| Crystal | Case | Method | Remark | Transition level above valence band of 4H-SiC (0/-1) [eV] |
|---|---|---|---|---|
| a C dangling bond (backed by three Si, a C adatom over a second-layer C) with N in place of the C near the interface of SiO2 on the polar faces of 4H-SiC | 0.4 Å into the amorphous SiO2 from interface 1, the Si face, (0001), of 4H-SiC against SiO2 | TASK | one site in one model; a metastable level in HSE06; includes a wider rearrangement of the stack; the carrier is trapped on other atoms nearby; the same calculation in HSE06 missed its lab check | 1.76 |